Relaxed structures from a DFT study of Au on Ta's site at the 1/2⟨111⟩ 71° mixed dislocation in Ta (Im-3m)

They can include metastable forms and reference structures, such as a clean host or a free molecule. Learned potentials proposed many of the starting structures, and made any amorphous part.

The defect in the dipole's cell (AuTa413), relaxed in PBEsol with the first 222 atoms held:
414
Lattice="30.8487 0 -0.4737 1.2608 27.9065 0.4453 0 0 8.5265" pbc="T T T"
Ta 18.21 3.347 -0.18
Ta 26.488 3.178 -0.105
Ta 22.396 5.496 -0.124
Ta 30.56 5.538 -0.113
Ta 26.447 7.771 -0.126
Ta 18.468 7.927 -0.065
Ta 30.692 1.021 -0.037
Ta 14.782 10.532 0.032
Ta 7.152 10.682 0.148
Ta 10.999 13.112 0.087
Ta 7.092 15.407 0.147
Ta 3.541 8.005 0.234
Ta 10.897 8.396 0.165
Ta 4.018 3.467 0.433
Ta 8.194 5.916 0.442
Ta 8.321 1.388 0.553
Ta 16.731 1.161 0.71
Ta 12.544 3.618 0.685
Ta 20.988 3.244 0.791
Ta 25.112 5.465 0.83
Ta 16.938 5.655 0.817
Ta 29.119 7.811 0.797
Ta 29.246 3.231 0.864
Ta 21.11 7.844 0.857
Ta 17.312 10.373 0.935
Ta 13.34 8.198 1.018
Ta 13.573 13.009 0.996
Ta 13.613 17.757 0.997
Ta 9.647 20.142 1.04
Ta 5.534 22.376 1.026
Ta 13.698 22.417 1.038
Ta 9.606 24.735 1.019
Ta 5.402 26.893 0.951
Ta 6.077 8.172 1.098
Ta 9.707 10.812 1.052
Ta 5.829 12.969 1.112
Ta 9.69 15.467 1.05
Ta 5.74 17.719 1.105
Ta 13.751 26.983 1.077
Ta 2.086 10.318 1.183
Ta 2.459 5.63 1.303
Ta 2.677 1.157 1.415
Ta 6.875 3.611 1.431
Ta 11.108 1.388 1.567
Ta 15.388 3.482 1.689
Ta 11.217 5.923 1.664
Ta 23.741 3.183 1.763
Ta 27.831 5.48 1.782
Ta 19.676 5.563 1.765
Ta 23.771 7.785 1.788
Ta 15.867 8.04 1.885
Ta 8.526 8.387 1.937
Ta 8.203 26.988 1.936
Ta 12.26 10.707 1.957
Ta 8.401 13.1 2.016
Ta 12.291 15.434 1.957
Ta 8.356 17.796 2.011
Ta 12.322 20.127 1.968
Ta 8.263 22.433 1.974
Ta 12.353 24.729 1.994
Ta 4.626 10.489 2.079
Ta 16.543 26.885 2.065
Ta 0.925 7.888 2.187
Ta 1.184 3.33 2.306
Ta 5.258 5.752 2.266
Ta 5.515 1.293 2.397
Ta 9.711 3.66 2.478
Ta 13.907 1.295 2.568
Ta 26.488 3.178 2.737
Ta 18.21 3.347 2.662
Ta 22.396 5.496 2.718
Ta 30.56 5.538 2.73
Ta 14.147 5.773 2.69
Ta 26.447 7.771 2.716
Ta 30.692 1.021 2.806
Ta 18.468 7.927 2.778
Ta 14.782 10.532 2.874
Ta 10.998 13.112 2.929
Ta 10.988 17.809 2.925
Ta 10.982 22.448 2.926
Ta 6.848 24.683 2.892
Ta 10.978 27.022 2.926
Ta 10.897 8.396 3.007
Ta 7.152 10.682 2.99
Ta 7.092 15.407 2.989
Ta 6.974 20.103 2.959
Ta 3.541 8.005 3.076
Ta 4.018 3.467 3.275
Ta 8.194 5.916 3.284
Ta 8.321 1.388 3.396
Ta 12.544 3.618 3.527
Ta 16.731 1.161 3.552
Ta 20.988 3.244 3.633
Ta 29.119 7.81 3.639
Ta 29.246 3.231 3.706
Ta 25.112 5.465 3.672
Ta 16.938 5.655 3.659
Ta 21.11 7.844 3.699
Ta 17.312 10.373 3.777
Ta 13.573 13.009 3.838
Ta 13.613 17.757 3.839
Ta 5.402 26.893 3.793
Ta 6.078 8.172 3.94
Ta 13.341 8.199 3.86
Ta 9.707 10.812 3.894
Ta 9.69 15.466 3.893
Ta 5.74 17.719 3.947
Ta 9.647 20.142 3.882
Ta 5.534 22.376 3.869
Ta 13.698 22.417 3.88
Ta 9.606 24.735 3.861
Ta 13.751 26.983 3.919
Ta 2.086 10.318 4.026
Ta 5.829 12.969 3.954
Ta 2.459 5.63 4.145
Ta 2.677 1.157 4.257
Ta 6.875 3.611 4.273
Ta 11.108 1.388 4.409
Ta 15.388 3.482 4.531
Ta 11.216 5.923 4.506
Ta 23.74 3.183 4.605
Ta 27.831 5.48 4.624
Ta 19.676 5.563 4.607
Ta 23.771 7.785 4.63
Ta 15.867 8.04 4.727
Ta 8.527 8.387 4.779
Ta 12.26 10.707 4.799
Ta 12.291 15.434 4.799
Ta 12.322 20.127 4.81
Ta 8.263 22.433 4.816
Ta 12.353 24.729 4.836
Ta 8.203 26.988 4.778
Ta 4.626 10.489 4.921
Ta 8.401 13.1 4.858
Ta 8.356 17.796 4.853
Ta 16.543 26.885 4.907
Ta 0.925 7.888 5.029
Ta 1.184 3.33 5.148
Ta 5.258 5.752 5.108
Ta 5.515 1.293 5.239
Ta 9.711 3.66 5.32
Ta 13.907 1.295 5.41
Ta 18.21 3.347 5.504
Ta 14.147 5.773 5.532
Ta 30.692 1.021 5.648
Ta 26.488 3.178 5.58
Ta 22.396 5.496 5.561
Ta 30.56 5.538 5.572
Ta 26.447 7.771 5.558
Ta 18.468 7.927 5.62
Ta 14.782 10.532 5.716
Ta 6.848 24.683 5.734
Ta 10.897 8.396 5.849
Ta 7.152 10.682 5.833
Ta 10.999 13.113 5.771
Ta 7.092 15.407 5.831
Ta 10.988 17.809 5.767
Ta 6.974 20.103 5.801
Ta 10.982 22.448 5.768
Ta 10.978 27.022 5.768
Ta 3.541 8.005 5.918
Ta 4.018 3.467 6.117
Ta 8.194 5.916 6.127
Ta 8.321 1.388 6.238
Ta 16.731 1.161 6.394
Ta 12.544 3.618 6.369
Ta 20.988 3.244 6.476
Ta 29.246 3.231 6.548
Ta 25.112 5.465 6.514
Ta 16.938 5.655 6.501
Ta 21.11 7.843 6.541
Ta 29.119 7.811 6.482
Ta 17.312 10.373 6.619
Ta 5.402 26.893 6.635
Ta 13.341 8.198 6.702
Ta 9.707 10.812 6.736
Ta 13.573 13.009 6.68
Ta 9.69 15.467 6.735
Ta 13.613 17.757 6.681
Ta 9.647 20.142 6.724
Ta 5.534 22.376 6.711
Ta 13.698 22.417 6.722
Ta 9.606 24.735 6.703
Ta 6.077 8.172 6.782
Ta 5.829 12.969 6.796
Ta 5.74 17.719 6.789
Ta 13.751 26.983 6.761
Ta 2.086 10.318 6.868
Ta 2.459 5.63 6.987
Ta 2.677 1.157 7.099
Ta 6.875 3.611 7.115
Ta 11.108 1.388 7.251
Ta 11.217 5.923 7.347
Ta 23.741 3.183 7.447
Ta 15.388 3.482 7.373
Ta 19.676 5.563 7.45
Ta 27.831 5.48 7.467
Ta 23.771 7.785 7.473
Ta 15.867 8.04 7.57
Ta 8.527 8.387 7.621
Ta 12.26 10.707 7.641
Ta 12.291 15.434 7.642
Ta 8.203 26.988 7.62
Ta 8.401 13.1 7.7
Ta 8.356 17.796 7.695
Ta 12.322 20.127 7.653
Ta 8.263 22.433 7.659
Ta 12.353 24.729 7.678
Ta 16.543 26.885 7.75
Ta 4.626 10.49 7.763
Ta 0.925 7.888 7.871
Ta 1.184 3.33 7.99
Ta 5.258 5.752 7.95
Ta 5.515 1.293 8.081
Ta 9.712 3.66 8.162
Ta 13.907 1.295 8.252
Ta 14.147 5.772 8.374
Ta 10.988 17.809 8.61
Ta 6.974 20.103 8.643
Ta 10.982 22.448 8.611
Ta 6.848 24.683 8.577
Ta 10.978 27.022 8.611
Ta 22.344 0.924 -0.16
Ta 30.353 10.197 -0.192
Ta 30.262 14.956 -0.199
Ta 22.481 10.154 -0.083
Ta 26.403 12.449 -0.138
Ta 22.521 14.903 -0.08
Ta 18.66 12.713 -0.026
Ta 14.871 15.331 0.027
Ta 19.138 22.264 0.092
Ta 3.278 12.801 0.208
Ta 23.574 24.259 0.236
Ta 19.369 26.748 0.204
Ta 27.765 26.516 0.371
Ta 28.008 22.035 0.495
Ta 25.114 0.887 0.833
Ta 25.106 10.105 0.831
Ta 29.001 12.515 0.769
Ta 25.096 14.796 0.826
Ta 28.919 17.267 0.765
Au 25.134 19.389 0.777
Ta 21.218 12.58 0.884
Ta 17.43 15.198 0.938
Ta 21.312 17.385 0.88
Ta 17.612 19.988 0.975
Ta 1.243 24.456 0.961
Ta 1.705 19.913 1.148
Ta 21.947 22.126 1.058
Ta 17.887 24.566 1.092
Ta 1.958 15.12 1.18
Ta 22.198 26.602 1.188
Ta 26.381 24.222 1.299
Ta 30.58 26.625 1.365
Ta 30.873 22.172 1.504
Ta 19.554 1.024 1.692
Ta 27.736 10.12 1.744
Ta 27.687 14.831 1.734
Ta 31.461 17.433 1.676
Ta 27.888 0.925 1.823
Ta 19.88 10.249 1.844
Ta 23.804 12.476 1.798
Ta 19.967 15.05 1.847
Ta 23.817 17.161 1.817
Ta 27.553 19.582 1.805
Ta 16.118 12.861 1.907
Ta 16.21 17.662 1.91
Ta 20.222 19.871 1.863
Ta 4.067 24.587 1.927
Ta 4.322 20.023 2.043
Ta 16.414 22.352 1.989
Ta 0.727 12.643 2.147
Ta 4.514 15.278 2.082
Ta 24.875 21.966 2.1
Ta 20.712 24.422 2.073
Ta 24.988 26.516 2.192
Ta 29.233 24.308 2.337
Ta 30.257 14.958 2.642
Ta 22.344 0.924 2.681
Ta 30.352 10.199 2.651
Ta 26.405 12.451 2.704
Ta 26.4 17.113 2.698
Ta 22.748 19.704 2.7
Ta 30.016 19.757 2.657
Ta 22.48 10.153 2.759
Ta 18.658 12.712 2.815
Ta 22.509 14.881 2.767
Ta 18.778 17.539 2.816
Ta 2.573 26.762 2.817
Ta 14.873 15.332 2.87
Ta 14.982 20.07 2.896
Ta 2.796 22.286 2.929
Ta 19.151 22.257 2.936
Ta 3.154 17.596 3.045
Ta 15.105 24.669 2.965
Ta 19.369 26.749 3.046
Ta 3.279 12.801 3.051
Ta 23.562 24.279 3.082
Ta 27.766 26.521 3.212
Ta 27.939 22.004 3.333
Ta 29.002 12.515 3.608
Ta 28.931 17.256 3.604
Ta 25.185 19.493 3.611
Ta 25.115 0.888 3.675
Ta 25.106 10.105 3.673
Ta 21.217 12.578 3.731
Ta 25.09 14.808 3.666
Ta 21.31 17.38 3.721
Ta 17.431 15.198 3.781
Ta 17.623 19.987 3.813
Ta 1.242 24.458 3.804
Ta 21.956 22.118 3.897
Ta 17.888 24.566 3.934
Ta 1.957 15.119 4.022
Ta 1.703 19.91 3.99
Ta 22.192 26.607 4.031
Ta 26.384 24.24 4.133
Ta 30.575 26.621 4.207
Ta 30.858 22.173 4.344
Ta 19.553 1.026 4.534
Ta 31.46 17.431 4.519
Ta 27.737 10.119 4.586
Ta 23.804 12.478 4.639
Ta 27.693 14.82 4.584
Ta 23.829 17.197 4.643
Ta 27.888 0.924 4.666
Ta 19.879 10.248 4.686
Ta 16.118 12.861 4.748
Ta 19.97 15.054 4.692
Ta 27.551 19.546 4.666
Ta 20.208 19.869 4.705
Ta 16.208 17.662 4.751
Ta 16.415 22.353 4.83
Ta 4.066 24.587 4.77
Ta 4.513 15.277 4.925
Ta 4.318 20.024 4.885
Ta 20.715 24.421 4.913
Ta 0.728 12.64 4.989
Ta 24.897 21.976 4.953
Ta 24.986 26.517 5.036
Ta 29.227 24.3 5.177
Ta 22.344 0.926 5.525
Ta 30.353 10.196 5.493
Ta 26.403 12.451 5.547
Ta 30.26 14.958 5.485
Ta 26.378 17.121 5.541
Ta 30.016 19.754 5.5
Ta 22.482 10.154 5.601
Ta 22.512 14.892 5.598
Ta 22.753 19.702 5.565
Ta 18.659 12.712 5.659
Ta 14.873 15.331 5.711
Ta 18.772 17.535 5.656
Ta 14.98 20.07 5.738
Ta 2.57 26.759 5.659
Ta 2.795 22.285 5.772
Ta 19.151 22.26 5.774
Ta 15.106 24.67 5.807
Ta 3.279 12.801 5.893
Ta 3.156 17.595 5.889
Ta 23.554 24.282 5.922
Ta 19.37 26.748 5.889
Ta 27.768 26.518 6.054
Ta 27.938 21.99 6.186
Ta 29.002 12.512 6.449
Ta 25.169 19.495 6.448
Ta 25.114 0.885 6.519
Ta 25.107 10.104 6.515
Ta 25.101 14.806 6.515
Ta 28.926 17.253 6.45
Ta 21.218 12.578 6.571
Ta 17.431 15.198 6.622
Ta 21.305 17.385 6.572
Ta 1.238 24.452 6.645
Ta 17.612 19.986 6.654
Ta 21.949 22.127 6.743
Ta 1.701 19.909 6.837
Ta 17.885 24.567 6.775
Ta 1.958 15.119 6.864
Ta 22.196 26.607 6.874
Ta 26.377 24.227 6.975
Ta 30.579 26.625 7.048
Ta 30.861 22.164 7.184
Ta 19.554 1.023 7.377
Ta 27.738 10.118 7.429
Ta 27.702 14.804 7.417
Ta 31.454 17.435 7.361
Ta 27.888 0.922 7.508
Ta 19.88 10.25 7.528
Ta 23.802 12.476 7.482
Ta 19.971 15.051 7.533
Ta 23.814 17.184 7.472
Ta 27.525 19.547 7.523
Ta 20.183 19.873 7.543
Ta 16.118 12.86 7.59
Ta 16.208 17.662 7.594
Ta 4.067 24.587 7.611
Ta 4.32 20.023 7.726
Ta 16.413 22.353 7.674
Ta 0.728 12.641 7.832
Ta 4.513 15.278 7.766
Ta 24.903 21.962 7.799
Ta 20.712 24.422 7.753
Ta 24.986 26.51 7.88
Ta 29.237 24.305 8.017
Ta 29.992 19.756 8.338
Ta 26.389 17.079 8.367
Ta 22.686 19.706 8.395
Ta 18.767 17.534 8.501
Ta 2.572 26.76 8.501
Ta 14.978 20.07 8.58
Ta 2.797 22.286 8.613
Ta 15.105 24.67 8.649
Ta 3.152 17.596 8.73

The defect in the dipole's cell (AuTa413), relaxed in PBEsol with the first 222 atoms held:
414
Lattice="30.8487 0 -0.4737 1.2608 27.9065 0.4453 0 0 8.5265" pbc="T T T"
Ta 30.353 10.195 -0.191
Ta 30.56 5.538 -0.113
Ta 26.447 7.771 -0.126
Ta 18.468 7.927 -0.065
Ta 22.48 10.155 -0.084
Ta 14.782 10.532 0.032
Ta 14.874 15.332 0.028
Ta 7.152 10.682 0.148
Ta 10.999 13.112 0.087
Ta 7.092 15.407 0.147
Ta 3.541 8.005 0.234
Ta 10.897 8.396 0.165
Ta 3.28 12.8 0.208
Ta 4.018 3.467 0.433
Ta 8.194 5.916 0.442
Ta 8.321 1.388 0.553
Ta 12.544 3.618 0.685
Ta 25.112 5.465 0.83
Ta 16.938 5.655 0.817
Ta 29.119 7.811 0.797
Ta 25.105 10.104 0.831
Ta 21.11 7.844 0.857
Ta 17.312 10.373 0.935
Ta 13.34 8.198 1.018
Ta 13.573 13.009 0.996
Ta 13.613 17.757 0.997
Ta 9.647 20.142 1.04
Ta 5.534 22.376 1.026
Ta 9.606 24.735 1.019
Ta 5.402 26.893 0.951
Ta 6.077 8.172 1.098
Ta 9.707 10.812 1.052
Ta 5.829 12.969 1.112
Ta 9.69 15.467 1.05
Ta 5.74 17.719 1.105
Ta 13.751 26.983 1.077
Ta 2.086 10.318 1.183
Ta 2.459 5.63 1.303
Ta 2.677 1.157 1.415
Ta 6.875 3.611 1.431
Ta 11.108 1.388 1.567
Ta 15.388 3.482 1.689
Ta 11.217 5.923 1.664
Ta 27.736 10.117 1.745
Ta 27.831 5.48 1.782
Ta 19.676 5.563 1.765
Ta 23.771 7.785 1.788
Ta 19.88 10.25 1.843
Ta 15.867 8.04 1.885
Ta 8.526 8.387 1.937
Ta 16.119 12.861 1.906
Ta 8.203 26.988 1.936
Ta 12.26 10.707 1.957
Ta 8.401 13.1 2.016
Ta 12.291 15.434 1.957
Ta 8.356 17.796 2.011
Ta 12.322 20.127 1.968
Ta 8.263 22.433 1.974
Ta 12.353 24.729 1.994
Ta 4.626 10.489 2.079
Ta 0.728 12.636 2.148
Ta 4.515 15.278 2.082
Ta 0.925 7.888 2.187
Ta 1.184 3.33 2.306
Ta 5.258 5.752 2.266
Ta 5.515 1.293 2.397
Ta 9.711 3.66 2.478
Ta 13.907 1.295 2.568
Ta 30.56 5.538 2.73
Ta 14.147 5.773 2.69
Ta 26.447 7.771 2.716
Ta 30.353 10.195 2.651
Ta 18.468 7.927 2.778
Ta 22.48 10.155 2.758
Ta 14.782 10.532 2.874
Ta 10.998 13.112 2.929
Ta 14.874 15.332 2.871
Ta 10.988 17.809 2.925
Ta 10.982 22.448 2.926
Ta 6.848 24.683 2.892
Ta 10.978 27.022 2.926
Ta 10.897 8.396 3.007
Ta 7.152 10.682 2.99
Ta 7.092 15.407 2.989
Ta 6.974 20.103 2.959
Ta 3.541 8.005 3.076
Ta 3.28 12.8 3.051
Ta 4.018 3.467 3.275
Ta 8.194 5.916 3.284
Ta 8.321 1.388 3.396
Ta 12.544 3.618 3.527
Ta 29.119 7.81 3.639
Ta 25.112 5.465 3.672
Ta 16.938 5.655 3.659
Ta 21.11 7.844 3.699
Ta 25.105 10.104 3.673
Ta 17.312 10.373 3.777
Ta 13.573 13.009 3.838
Ta 13.613 17.757 3.839
Ta 5.402 26.893 3.793
Ta 6.078 8.172 3.94
Ta 13.341 8.199 3.86
Ta 9.707 10.812 3.894
Ta 9.69 15.466 3.893
Ta 5.74 17.719 3.947
Ta 9.647 20.142 3.882
Ta 5.534 22.376 3.869
Ta 9.606 24.735 3.861
Ta 13.751 26.983 3.919
Ta 2.086 10.318 4.026
Ta 5.829 12.969 3.954
Ta 2.459 5.63 4.145
Ta 2.677 1.157 4.257
Ta 6.875 3.611 4.273
Ta 11.108 1.388 4.409
Ta 15.388 3.482 4.531
Ta 11.216 5.923 4.506
Ta 27.831 5.48 4.624
Ta 19.676 5.563 4.607
Ta 23.771 7.785 4.63
Ta 27.736 10.117 4.587
Ta 15.867 8.04 4.727
Ta 19.88 10.25 4.685
Ta 16.119 12.861 4.748
Ta 8.527 8.387 4.779
Ta 12.26 10.707 4.799
Ta 12.291 15.434 4.799
Ta 12.322 20.127 4.81
Ta 8.263 22.433 4.816
Ta 12.353 24.729 4.836
Ta 8.203 26.988 4.778
Ta 4.626 10.489 4.921
Ta 8.401 13.1 4.858
Ta 4.515 15.278 4.924
Ta 8.356 17.796 4.853
Ta 0.925 7.888 5.029
Ta 0.728 12.636 4.99
Ta 1.184 3.33 5.148
Ta 5.258 5.752 5.108
Ta 5.515 1.293 5.239
Ta 9.711 3.66 5.32
Ta 13.907 1.295 5.41
Ta 14.147 5.773 5.532
Ta 30.353 10.195 5.493
Ta 30.56 5.538 5.572
Ta 26.447 7.771 5.558
Ta 18.468 7.927 5.62
Ta 22.48 10.155 5.601
Ta 14.782 10.532 5.716
Ta 14.874 15.332 5.713
Ta 6.848 24.683 5.734
Ta 10.897 8.396 5.849
Ta 7.152 10.682 5.833
Ta 10.999 13.113 5.771
Ta 7.092 15.407 5.831
Ta 10.988 17.809 5.767
Ta 6.974 20.103 5.801
Ta 10.982 22.448 5.768
Ta 10.978 27.022 5.768
Ta 3.541 8.005 5.918
Ta 3.28 12.8 5.893
Ta 4.018 3.467 6.117
Ta 8.194 5.916 6.127
Ta 8.321 1.388 6.238
Ta 12.544 3.618 6.369
Ta 25.112 5.465 6.514
Ta 16.938 5.655 6.501
Ta 21.11 7.843 6.541
Ta 29.119 7.811 6.482
Ta 25.105 10.104 6.515
Ta 17.312 10.373 6.619
Ta 5.402 26.893 6.635
Ta 13.341 8.198 6.702
Ta 9.707 10.812 6.736
Ta 13.573 13.009 6.68
Ta 9.69 15.467 6.735
Ta 13.613 17.757 6.681
Ta 9.647 20.142 6.724
Ta 5.534 22.376 6.711
Ta 9.606 24.735 6.703
Ta 6.077 8.172 6.782
Ta 5.829 12.969 6.796
Ta 5.74 17.719 6.789
Ta 13.751 26.983 6.761
Ta 2.086 10.318 6.868
Ta 2.459 5.63 6.987
Ta 2.677 1.157 7.099
Ta 6.875 3.611 7.115
Ta 11.108 1.388 7.251
Ta 11.217 5.923 7.347
Ta 15.388 3.482 7.373
Ta 19.676 5.563 7.45
Ta 27.736 10.117 7.43
Ta 27.831 5.48 7.467
Ta 23.771 7.785 7.473
Ta 19.88 10.25 7.527
Ta 15.867 8.04 7.57
Ta 8.527 8.387 7.621
Ta 12.26 10.707 7.641
Ta 16.119 12.861 7.591
Ta 12.291 15.434 7.642
Ta 8.203 26.988 7.62
Ta 8.401 13.1 7.7
Ta 8.356 17.796 7.695
Ta 12.322 20.127 7.653
Ta 8.263 22.433 7.659
Ta 12.353 24.729 7.678
Ta 4.626 10.49 7.763
Ta 0.728 12.636 7.832
Ta 4.515 15.278 7.767
Ta 0.925 7.888 7.871
Ta 1.184 3.33 7.99
Ta 5.258 5.752 7.95
Ta 5.515 1.293 8.081
Ta 9.712 3.66 8.162
Ta 13.907 1.295 8.252
Ta 14.147 5.772 8.374
Ta 10.988 17.809 8.61
Ta 6.974 20.103 8.643
Ta 10.982 22.448 8.611
Ta 6.848 24.683 8.577
Ta 10.978 27.022 8.611
Ta 22.343 0.936 -0.158
Ta 18.208 3.348 -0.177
Ta 30.26 14.944 -0.198
Ta 26.487 3.177 -0.105
Ta 22.396 5.497 -0.123
Ta 26.401 12.452 -0.136
Ta 22.524 14.907 -0.088
Ta 30.691 1.019 -0.036
Ta 18.66 12.71 -0.027
Ta 19.164 22.251 0.097
Ta 19.361 26.749 0.206
Ta 23.518 24.351 0.275
Ta 27.766 26.512 0.357
Ta 27.96 21.991 0.487
Ta 16.729 1.161 0.712
Ta 25.115 0.889 0.832
Ta 20.987 3.246 0.793
Ta 28.999 12.507 0.768
Ta 25.096 14.812 0.828
Ta 28.939 17.228 0.763
Ta 25.185 19.563 0.776
Ta 29.245 3.229 0.864
Ta 21.22 12.579 0.885
Ta 17.432 15.196 0.939
Ta 21.306 17.372 0.879
Ta 17.626 19.985 0.975
Ta 13.699 22.417 1.038
Ta 1.229 24.448 0.955
Ta 1.699 19.906 1.147
Ta 21.941 22.139 1.085
Ta 17.89 24.561 1.097
Ta 1.962 15.114 1.179
Ta 22.174 26.632 1.203
Ta 26.396 24.261 1.294
Ta 30.577 26.617 1.36
Ta 30.848 22.158 1.493
Ta 19.551 1.031 1.698
Ta 27.689 14.817 1.742
Ta 31.464 17.425 1.677
Ta 27.892 0.924 1.821
Ta 23.741 3.183 1.765
Ta 23.803 12.482 1.797
Ta 19.976 15.049 1.848
Ta 23.837 17.22 1.784
Ta 27.552 19.517 1.81
Ta 16.213 17.662 1.911
Ta 20.232 19.87 1.864
Ta 4.061 24.583 1.925
Ta 4.317 20.024 2.042
Ta 16.419 22.349 1.991
Ta 20.708 24.435 2.073
Ta 16.544 26.883 2.067
Ta 24.895 22.034 2.181
Ta 24.986 26.52 2.191
Ta 29.214 24.294 2.326
Ta 30.261 14.944 2.644
Ta 22.348 0.931 2.686
Ta 26.489 3.18 2.737
Ta 18.208 3.348 2.664
Ta 22.396 5.496 2.72
Ta 26.402 12.45 2.707
Ta 26.385 17.114 2.715
Ta 22.767 19.712 2.711
Ta 30.005 19.742 2.655
Ta 30.693 1.021 2.806
Ta 18.661 12.712 2.814
Ta 22.525 14.903 2.752
Ta 18.779 17.537 2.814
Ta 2.567 26.755 2.816
Ta 14.983 20.069 2.898
Ta 2.787 22.283 2.927
Ta 19.162 22.252 2.946
Ta 3.156 17.595 3.045
Ta 15.108 24.666 2.967
Ta 19.358 26.751 3.05
Ta 23.541 24.296 3.095
Ta 27.782 26.533 3.208
Ta 27.854 21.989 3.316
Ta 16.729 1.161 3.554
Ta 20.987 3.245 3.637
Ta 28.999 12.507 3.61
Ta 28.938 17.227 3.609
Ta 25.198 19.552 3.617
Ta 25.114 0.888 3.674
Ta 29.247 3.23 3.708
Ta 21.221 12.576 3.726
Ta 25.097 14.809 3.672
Ta 21.312 17.368 3.717
Ta 17.431 15.197 3.781
Ta 17.626 19.981 3.817
Ta 1.226 24.443 3.794
Ta 21.967 22.119 3.915
Ta 13.698 22.416 3.88
Ta 17.894 24.559 3.942
Ta 1.962 15.115 4.021
Ta 1.698 19.909 3.99
Ta 22.178 26.628 4.038
Ta 26.377 24.238 4.127
Ta 30.579 26.617 4.204
Ta 30.832 22.159 4.327
Ta 19.55 1.025 4.539
Ta 31.462 17.426 4.519
Ta 23.741 3.182 4.607
Ta 23.804 12.482 4.64
Ta 27.688 14.819 4.586
Ta 23.84 17.197 4.627
Ta 27.889 0.925 4.661
Ta 19.974 15.041 4.687
Ta 27.557 19.52 4.678
Ta 20.216 19.864 4.706
Ta 16.212 17.661 4.754
Ta 16.42 22.349 4.833
Ta 4.061 24.583 4.767
Ta 4.318 20.025 4.884
Ta 24.825 22.029 4.946
Ta 20.716 24.417 4.922
Ta 16.546 26.881 4.909
Ta 24.992 26.512 5.045
Ta 29.213 24.301 5.174
Ta 22.346 0.926 5.527
Ta 18.211 3.345 5.507
Ta 26.402 12.45 5.549
Ta 30.26 14.943 5.487
Ta 22.728 19.642 5.539
Ta 30.01 19.746 5.498
Ta 30.691 1.021 5.647
Ta 26.489 3.179 5.58
Ta 22.396 5.495 5.561
Ta 22.522 14.901 5.598
Ta 26.375 17.127 5.56
Ta 18.661 12.711 5.657
Ta 18.776 17.531 5.655
Ta 14.982 20.068 5.741
Ta 2.567 26.756 5.658
Ta 19.156 22.247 5.783
Ta 2.787 22.282 5.768
Ta 15.107 24.666 5.809
Ta 3.156 17.595 5.887
Ta 23.541 24.317 5.93
Ta 19.365 26.746 5.893
Ta 27.782 26.537 6.042
Ta 27.948 21.994 6.159
Ta 16.731 1.159 6.397
Ta 28.937 17.228 6.448
Ta 25.117 0.895 6.518
Ta 20.989 3.242 6.479
Ta 29.247 3.232 6.548
Ta 28.999 12.507 6.453
Ta 25.094 14.809 6.514
Ta 25.156 19.599 6.471
Ta 21.221 12.578 6.569
Ta 17.431 15.197 6.622
Ta 21.304 17.358 6.571
Ta 1.228 24.444 6.638
Ta 17.622 19.982 6.659
Ta 21.962 22.103 6.74
Ta 13.698 22.416 6.722
Ta 1.704 19.906 6.834
Ta 17.892 24.56 6.781
Ta 1.962 15.115 6.863
Ta 22.189 26.606 6.887
Ta 26.396 24.264 6.952
Ta 30.582 26.618 7.046
Ta 30.836 22.158 7.176
Ta 19.549 1.027 7.378
Ta 23.741 3.181 7.449
Ta 27.686 14.821 7.427
Ta 31.465 17.427 7.362
Ta 27.891 0.922 7.507
Ta 23.803 12.481 7.483
Ta 19.973 15.044 7.531
Ta 23.834 17.224 7.472
Ta 27.56 19.497 7.493
Ta 20.221 19.864 7.549
Ta 16.211 17.661 7.596
Ta 4.06 24.583 7.609
Ta 4.319 20.025 7.726
Ta 16.421 22.349 7.678
Ta 20.72 24.414 7.76
Ta 16.544 26.883 7.75
Au 24.893 22.091 7.859
Ta 24.987 26.509 7.881
Ta 29.215 24.296 8.01
Ta 30 19.747 8.341
Ta 26.376 17.126 8.399
Ta 22.735 19.699 8.398
Ta 18.775 17.536 8.499
Ta 2.569 26.757 8.501
Ta 14.984 20.069 8.583
Ta 2.787 22.283 8.609
Ta 3.156 17.595 8.729
Ta 15.109 24.667 8.651
